DFT results

* Cr1 Li1 O5 V3 (P21/m): r2SCAN+U volume 9.5 Å^3/atom
* CrOF (I41md): DFT-HSE06 computed energy gap 4.54 eV
* Cu3 Nb1 Pd1 S4 (P-42m): DFT-PBE volume 18.6 Å^3/atom
* H6 Na1 Pd3 (Cmmm): DFT-r2SCAN ΔHf -0.13 eV per atom
* rubidium sulfide (P-62m): r2SCAN+rVV10 shear modulus of elasticity 10 GPa, elastic modulus 25 GPa
* CaMnN2 (I-42d): DFT-PBEsol largest atom-resolved magnetic moment 1.02 μB, μ_0M_s 0.00 T, absolute spin polarisation at the Fermi level 0.0 %, magnetic energy difference ΔE = E_other − EFM (lowest-energy other order) -39 meV per magnetic atom
* IrO(OH) (R3m): DFT-r2SCAN D_calc 9.84 g/cm3, formation energy ΔEcp relative to the most competing phases 151 meV/atom, E_coh per atom 4.56 eV per atom
* Hf2 Mo1 Re3 (R-3m): DFT-r2SCAN net spin moment 0.00 μB/atom
* Cu1 Lu1 O2 (P63/mmc): DFT-r2SCAN D_calc 7.76 g/cm3, formation energy ΔEcp relative to the most competing phases 27 meV/atom, E_coh per atom 6.05 eV per atom
* Cl3 O2 Re1 (P-1): r2SCAN+rVV10 D_calc 4.21 g/cm3, formation energy ΔEcp relative to the most competing phases 10 meV/atom, E_coh per atom 4.10 eV per atom
* Sn1 Y3 (Pm-3m): DFT-PBE volume 28.2 Å^3/atom
* Hf2 Nb1 V6 (P-3m1): DFT-PBE volume 15.9 Å^3/atom
* NaCl-type praseodymium nitride: DFT-PBE D_calc 7.21 g/cm3, formation energy ΔEcp relative to the most competing phases -869 meV/atom, DOS at the Fermi level 0.03 per eV per atom; vs observed: density = 7.49 g/cm³ (cubic, theoretical density)
* Mn1 O4 V1 (C2/c): r2SCAN+U+rVV10 D_calc 3.94 g/cm3, formation energy ΔEcp relative to the most competing phases 15 meV/atom
* B2 Ni7 Ti3 (R-3m), NM calculation: DFT-r2SCAN D_calc 7.21 g/cm3, E_coh per atom 5.29 eV per atom, DOS at the Fermi level 1.134 per eV per atom
* NaCuS (P63/mmc): r2SCAN+rVV10 volume 17.3 Å^3/atom
* Eu1 O3 Rh1 (Pnma): DFT-PBE net spin moment 1.20 μB/atom
* K2Eu(CO3)2 (R-3m): DFT-r2SCAN ΔHf -2.12 eV per atom
* Mn2 O6 Re1 (P-31m): DFT-r2SCAN D_calc 7.31 g/cm3, E_coh per atom 5.33 eV per atom, DOS at the Fermi level 0.33 per eV per atom
* Li2 P1 Pt1 (P63/mmc): DFT-r2SCAN shear modulus of elasticity 39.6 GPa, elastic modulus 101 GPa
* LiCoFeO3 (C2/c): r2SCAN+U D_calc 5.11 g/cm3, formation energy ΔEcp relative to the most competing phases 9 meV/atom
* Cu4 K1 Se4 (Cmmm): r2SCAN+rVV10 net spin moment 0.00 μB/atom
* La1 O3 Pt1 (P21/c): DFT-r2SCAN bulk modulus B0 153 GPa
* Ga2 La1 Rh2 (P4/nmm): r2SCAN+rVV10 volume 18.6 Å^3/atom
* Be2 I1 P1 (Pmmn): r2SCAN+rVV10 volume 20.4 Å^3/atom
* K2Ti6O12S (C2/m): r2SCAN+rVV10 volume 13.6 Å^3/atom
* Ni1 O6 Pd1 Pt2 (Immm): r2SCAN+U D_calc 9.82 g/cm3, formation energy ΔEcp relative to the most competing phases 47 meV/atom
* Au1 Cl2 Rb1 (I-42m): r2SCAN+rVV10 ΔHf -1.32 eV per atom
* BaC2 (C2/c): r2SCAN+rVV10 net spin moment 0.00 μB/atom
* Co1 Ir2 Se4 (Fd-3m): r2SCAN+rVV10 ΔHf -0.33 eV per atom
* silver iodate (P212121): DD-r2SCANH with spin-orbit coupling smallest vertical gap relative to the band gap Eg, both from DD-r2SCANH 0.03 eV
* Au1 Gd3 Mg1 Pt1 (P3m1): DFT-r2SCAN net spin moment 3.70 μB/atom